Computed values

Calculations on the surface step CH₂CCCCH₂(ads) → CH₂CC(ads) + CH₂C(ads) on CsCl-structured RuSi(110) with mixed Ru/Si termination with harmonic transition-state theory on r2SCAN+rVV10//rev-vdW-DF2 (remark: the same calculation in rev-vdW-DF2 missed its lab check on barriers) yield a log₁₀ of the forward rate constant kf (s⁻¹) at 200 °C of 4.2, a log₁₀ of the forward rate constant kf (s⁻¹) at 300 °C of 5.9, a log₁₀ of the forward rate constant kf (s⁻¹) at 400 °C of 7.0, a log10 of the reverse rate constant in s⁻¹ at 300 °C, per site at unit coverages of 3.5 and a log10 of the reactive uptake coefficient per gas-surface collision at T = 300 °C of 0.0. Calculations on an O atom (neighbours Zn at 1.95 Å (which has 4 O), Zn at 1.98 Å (3 O), In at 2.08 Å (5 O), Zn at 2.23 Å (5 O); 2.74 Å from the defect) at an O vacancy holding one H (charge -1; as H on metal; the missing O was bonded to 2 In, 1 Ga and 1 Zn; nearest metals In at 1.6 Å, In at 2.0 Å, Zn at 2.2 Å, Ga at 3.3 Å and Ga at 3.4 Å) in a-InGaZnO₄ with r2SCAN (remark: such values missed their lab check; a learned potential made the glass; metals trap two of the electrons, and in HSE06 such forms are almost never as stable as charge +1) yield an oxygen-17 quadrupolar coupling C_Q of 2.24 MHz and an asymmetry parameter of the nuclear quadrupole interaction of 0.65.